Computed values

[r²SCAN + T-matrix and Boltzmann transport] β-Si3N4 (#176), substitutional phosphorus impurity at the silicon site, charge -3, P relaxed off the site, like an interstitial beside a vacancy, no free-carrier scattering, 1e20 defects/cm³ (remark: this method missed its lab check on dopants that give free carriers; the defect's scattering is probably a little low; may not be converged in the phonon mesh; this method makes the pure crystal's conductivity far too high): κ_L (⊥ c, 300 K) = 70.1 W/m·K, phonon thermal conductivity parallel to the c-axis at room temperature = 112 W/m·K
[PBEsol (partly with r²SCAN force constants) + T-matrix and Boltzmann transport] rutile SnO2 (#136), substitutional magnesium impurity at the tin site, charge -1, 1 unpaired electron, no free-carrier scattering, 1e20 defects/cm³, averaged over directions (remark: the same calculation in r2SCAN missed its lab check on dopants that give free carriers; leaves out scattering by the defect's spin or reorientation; the change in the bonds probably reaches beyond the atoms calculated; sensitive to a small gap between the defect's levels): κ_L (300 K, defect mass perturbation only) = 33.3 W/m·K
[r²SCAN + T-matrix and Boltzmann transport] zinc-blende BP (F-43m), interstitial Ni, charge +1, 1 unpaired electron, no free-carrier scattering, 1e20 defects/cm³ (remark: this method missed its lab check on dopants that give free carriers; leaves out scattering by the defect's spin or reorientation; sensitive to a small gap between the defect's levels): κ_ph at room temperature for a 20 nm phonon-boundary scattering length = 28.5 W/m·K, κ_ph at room temperature for a 100 nm phonon-boundary scattering length = 65.6 W/m·K, κ_ph at room temperature for a 1000 nm phonon-boundary scattering length = 106 W/m·K
[r²SCAN + T-matrix and Boltzmann transport] zinc-blende AlAs, substitutional germanium impurity at the arsenic site, charge +1, 2 unpaired electrons, no free-carrier scattering (remark: this method missed its lab check on dopants that give free carriers; the defect's scattering is probably a little low; leaves out scattering by the defect's spin or reorientation; rough, as its electronic state depends on the k-points; sensitive to a small gap between the defect's levels): lattice thermal conductivity κ_L (300 K, 1e17 defects/cm³) = 100 W/m·K, k_L (300 K, defect conc. 1e18 cm⁻³) = 96.7 W/m·K, lattice thermal conductivity at room temperature for a defect concentration of 1 × 10¹⁹ cm⁻³ = 75.4 W/m·K, κ_latt(300 K) at a defect concentration of 1×10²⁰ cm⁻³ = 34.2 W/m·K, lattice thermal conductivity at room temperature for a defect concentration of 1 × 10²¹ cm⁻³ = 11.7 W/m·K
[HSE06 (partly with r²SCAN force constants) + T-matrix and Boltzmann transport] sapphire (Al2O3), carbon interstitial, charge -2, no free-carrier scattering, averaged over directions (remark: the same calculation in r2SCAN missed its lab check on dopants that give free carriers; the defect's scattering is probably a little low): lattice thermal conductivity κ_L (300 K, 1e17 defects/cm³) = 37.3 W/m·K, k_L (300 K, defect conc. 1e18 cm⁻³) = 37.1 W/m·K, lattice thermal conductivity at room temperature for a defect concentration of 1 × 10¹⁹ cm⁻³ = 35.4 W/m·K, κ_latt(300 K) at a defect concentration of 1×10²⁰ cm⁻³ = 26.2 W/m·K, lattice thermal conductivity at room temperature for a defect concentration of 1 × 10²¹ cm⁻³ = 12.3 W/m·K
[HSE06 (partly with r²SCAN force constants) + T-matrix and Boltzmann transport] alpha-Ge, niobium at a substitutional site, neutral, 1 unpaired electron, Nb relaxed off the site, like an interstitial beside a vacancy, 1e20 defects/cm³ (remark: the same calculation in r2SCAN missed its lab check; leaves out scattering by the defect's spin or reorientation; rough, as its electronic state depends on the k-points): κ_L (300 K, defect mass perturbation only) = 64.5 W/m·K, phonon thermal conductivity at room temperature with defect-induced force-constant changes but no mass difference = 30.9 W/m·K
[HSE06 (partly with r²SCAN force constants) + T-matrix and Boltzmann transport] zinc indium gallium oxide (ZnInGaO4) (#160), substitutional aluminum impurity at the gallium site, ordered model, neutral, 1e20 defects/cm³ (remark: the same calculation in r2SCAN missed its lab check; the real, disordered material conducts heat much less well): phonon thermal conductivity parallel to the c-axis at room temperature = 17.6 W/m·K
[r²SCAN + T-matrix and Boltzmann transport] zinc-blende Ge0.5Si0.5 (#216), substitutional gold impurity at the silicon site, ordered model, charge +1, no free-carrier scattering, 1e20 defects/cm³ (remark: this method missed its lab check on dopants that give free carriers; rough, as its electronic state depends on the k-points; the real, disordered material conducts heat much less well; sensitive to a small gap between the defect's levels): κ_ph at room temperature for a 20 nm phonon-boundary scattering length = 6.47 W/m·K, κ_ph at room temperature for a 100 nm phonon-boundary scattering length = 10.8 W/m·K, κ_ph at room temperature for a 1000 nm phonon-boundary scattering length = 13.9 W/m·K